Simulation summary

1. CrNi6Ag in P4/mmm: r2SCAN net moment 0.29 μB/atom